O3 Ti1 V1 (R3c), +2% equibiaxial strain in (10-10), other strain components zero
functional: DFT-r2SCAN
mean nearest-neighbor separation: 1.965 angstrom
shortest center-to-vertex distance in the O coordination polyhedron: 1.934 angstrom
d_max from O to its first coordination shell: 2.150 angstrom

Cu2SSe (P3m1)
functional: PET-MAD-S 1.6 (machine-learned potential)
cell volume per atom: 19 Å^3/atom